rev-vdW-DF2 run on subsurface interstitial N under the Al-terminated θ-CuAl2(001) surface, the most weakly bound atom of an adsorbed layer of 5.5 N atoms/nm² (4 per cell), with the others left on the surface, most stable site 2.15 to 4.3 Å deep (remark: this method missed its lab check on pure metals) finished: energy with respect to surface-adsorbed N = 0.57 eV
RPBE on rescaled rev-vdW-DF2 geometries run on N incorporated interstitially just under the mixed Ni–Si termination of NiSi(111), axes b < a < c, the most weakly bound atom of an adsorbed layer of 10.4 N atoms/nm² (8 per cell), with the others left on the surface, most stable site up to 2.15 Å deep (remark: the same calculation in rev-vdW-DF2 missed its lab check on pure metals; a whole plane shifted sideways, so it may depend on the slab's size; metastable, as a structure with a displaced host atom lies lower) finished: energy with respect to surface-adsorbed N = 0.54 eV